| formula | symmetry | functional | result | lab value |
|---|---|---|---|---|
| monoclinic arsenic selenide | P21/c | HSE | calculated minimum direct band gap 2.24 eV | As2Se3 (phase not stated): smallest direct gap = 2.2 eV (single crystal, optical absorption and photoconduction) |
| orthorhombic ordered Na0.5Li1.5S | Pmn21 | r2SCAN+rVV10 | net magnetization 0.0 Bohr magnetons per atom | - |
| rhombohedral C1 Mg2 Ti2 | R-3m | GGA-PBEsol | square-wire resistivity ρ (w = 8 nm, T = 300 K) 42.1 uOhm cm | - |
| tetragonal strontium orthogermanate (Sr2GeO4) | I4/mmm | r²SCAN | conduction-band effective mass 0.43 m_0 | - |